DFT results

At the AM05 level, CrFe2NZn (P4/mmm, #123) shows a net magnetization of 0.67 μB per atom.